{"compound": "non-crystalline InGaZnO₄", "system": "O atom (bonded to 2 In and 1 Ga; 3.83 Å from the defect) at an O vacancy holding one H (charge +1; as H on metal; the missing O was bonded to 2 In and 1 Zn; nearest metals In at 2.0 Å, In at 2.2 Å, Zn at 2.6 Å, Ga at 3.4 Å and Ga at 3.6 Å)", "method": "r2SCAN", "remark": "not checked against measurements; a learned potential made the glass; includes a lasting rearrangement of the glass; without the cell's charged background, about 0.2 eV higher per unit of positive charge; with the core hole its sign may differ", "initial-state O 1s binding-energy shift (relative to its element's mean in the defect-free film) [eV]": -0.47, "initial-state O 1s binding-energy shift (relative to the same atom without the defect) [eV]": 0.03}